Simulation summary

- ordered Ge0.875Si0.125 in #6, neutral germanium vacancy defect (site 4 of 7), 32-atom supercell, Si-rich conditions: r2SCAN meta-GGA defect formation energy 2.92 eV
- Cu3AsS4 in #215, iron-for-copper substitution, on 1 of 12 sublattice sites: DFT (PBEsol) average DOS within approximately ±0.4 eV of the Fermi level 0.387 states/eV per atom, spin polarisation in the vicinity of the Fermi level 3.75 %, net magnetic moment of the simulation cell (spin only) 3.53 Bohr magnetons, largest local spin magnetic moment μ_spin 2.663 Bohr magnetons
- Sc2S3 in #70, copper-for-scandium substitution (site 2 of 2), on 1 of 16 sublattice sites: r2SCAN+D3(BJ)-ATM (remark: doubtful: the moment doesn't fit the electron count, so bands are partly filled on this k-mesh) net magnetic moment of the simulation cell (spin only) 1.5 Bohr magnetons, largest local spin magnetic moment μ_spin 0.501 Bohr magnetons
- SrCu3Ge2 in #12: r2SCAN meta-GGA V/N 17.7 A^3/atom
- hexagonal Ti3Sn, bismuth-for-tin substitution, on 1 of 6 sublattice sites: r2SCAN meta-GGA energy of substitution 0.78 eV
- Nb3B2 in P4/mbm, Cd substituting for Nb (12-fold site), 1 in 18: r2SCAN meta-GGA average DOS within approximately ±0.4 eV of the Fermi level 0.321 states/eV per atom
- Ni5AgIn9 in #157, cadmium-for-indium substitution (next to 1 Ag, 6 In and 4 Ni), Cd doping level: 11.1%: HSE06 hybrid DFT average DOS within approximately ±0.4 eV of the Fermi level 0.262 states/eV per atom
- LaCuPdSb2 in P4/nmm, neutral Cu-on-Sb antisite (4-fold site), 40-atom cell, from the pure elements: r2SCAN meta-GGA defect formation energy 0.38 eV
- Sn2ZnO3 in #31, neutral oxygen vacancy defect (next to 1 Sn and 2 Zn), periodic cell with 24 atoms: HSE06 hybrid DFT theoretical largest Eg near the Fermi energy 1.182 eV, theoretical energy gap between occupied and unoccupied states 1.182 eV
- SrCaNI in #186, neutral nitrogen vacancy defect, periodic cell with 32 atoms: DFT (PBEsol) (remark: doubtful) net magnetic moment of the simulation cell (spin only) 0.333 Bohr magnetons, largest local spin magnetic moment μ_spin 0.017 Bohr magnetons
- Bi2SbTe in R-3m, (11-20) surface, 13.8 Å film: MGGAC (remark: doubtful) average DOS within approximately ±0.2 eV of the Fermi level 0.287 states/eV per atom
- MnAsS4 in C2/m: HSE06 hybrid DFT magnetization M 0.35 μB per atom
- ZrTiTa2Si8 in Amm2: r2SCAN meta-GGA average DOS within approximately ±0.4 eV of the Fermi level 0.388 states/eV per atom
- 1T-TiTe2, antimony-for-titanium substitution, on 1 of 9 sublattice sites: PET-MAD-S 1.6 (machine-learned potential) (remark: doubtful: it includes the strain energy of another functional's geometry) energy of substitution 2.62 eV
- TaNb2Mn3 in #123, neutral hydrogen interstitial, 24-atom supercell, elemental reference states: DFT (PBEsol) defect formation energy 0.08 eV
- Cr4NiGaS8 in F-43m: HSE06 hybrid DFT (remark: doubtful) largest local spin magnetic moment μ_spin 3.005 Bohr magnetons
- CsRb2Ag3Bi2 in R-3m, neutral Rb vacancy, 32-atom cell, from the pure elements: DFT (PBEsol) defect formation energy 1.71 eV
- Cd5ZnS6 in #6, neutral interstitial cadmium, 24-atom supercell, elemental reference states: r2SCAN meta-GGA defect formation energy 3.02 eV
- TaTi2C2Si in #164: EV93 average DOS within approximately ±0.4 eV of the Fermi level 0.279 states/eV per atom
- (100)-oriented IrCu surface in #12, film 17.1 angstroms in thickness: r2SCAN meta-GGA mean nearest-neighbour distance 2.559 angstrom, vertical distance between the film's topmost and bottommost nuclei 15.18 angstrom, minimum distance between any two atoms 2.531 angstrom
- AsSeCl, sheet: HSEsol CBM depth below vacuum 4.49 eV
- Ti6Ga2C in #123, tantalum-for-titanium substitution (12-fold site), on 1 of 24 sublattice sites: HSE06 hybrid DFT average DOS within approximately ±0.4 eV of the Fermi level 0.659 states/eV per atom
- SiGe2N4 in #11, indium-for-germanium substitution (site 2 of 2), on 1 of 8 sublattice sites: TPSS (remark: doubtful: the moment doesn't fit the electron count, so bands are partly filled on this k-mesh) net magnetic moment of the simulation cell (spin only) 0.852 Bohr magnetons, largest local spin magnetic moment μ_spin 0.197 Bohr magnetons
- (010)-oriented Pd2SnP surface in #62, film 9.2 angstroms in thickness: DFT (PBEsol) average DOS within approximately ±0.2 eV of the Fermi level 0.515 states/eV per atom
- Ga15Al9Se12PS11 in #157: DFT-LDA (remark: doubtful) largest local spin magnetic moment μ_spin 0.045 Bohr magnetons
- TiRh2Ni in P4/mmm, neutral Ni-on-Rh antisite, 32-atom cell: r2SCAN+rVV10 average DOS within approximately ±0.4 eV of the Fermi level 0.833 states/eV per atom
- LaPdAuSn2 in #2, neutral lanthanum antisite on the palladium site, periodic cell with 30 atoms: HSE06 hybrid DFT average DOS within approximately ±0.4 eV of the Fermi level 0.358 states/eV per atom
- (010)-oriented PbSnS2 surface in #12, film 16.4 angstroms in thickness: WC (remark: doubtful: the cells may differ in a second way, such as a distortion that only some of them made, so their differences needn't come from the stated change) CBM depth below vacuum 3.49 eV
- CaY2Se4 in #10, neutral interstitial calcium, periodic cell with 28 atoms: r2SCAN+D3(BJ) (remark: doubtful) net magnetic moment of the simulation cell (spin only) 0.000 Bohr magnetons
- DyTaO4 in P2/c: r2SCAN meta-GGA (remark: not the ground state) theoretical band gap 1.36 eV
- (001)-oriented LiUN2 surface in #141, film 8.3 angstroms in thickness: PBEsol+D3(BJ) average DOS within approximately ±0.2 eV of the Fermi level 1.005 states/eV per atom, spin polarisation in the vicinity of the Fermi level 97.48 %, largest local spin magnetic moment μ_spin 0.855 Bohr magnetons
- CaMgSbI, two-dimensional crystal: DFT (PBEsol) CBM depth below vacuum 3.73 eV